Formula, Space group, System, Theory, V/N [Å3/atom]
Bi2O2Te, "I4/mmm, No. 139", -1.6% biaxial strain in the (001) plane, TPSS, 20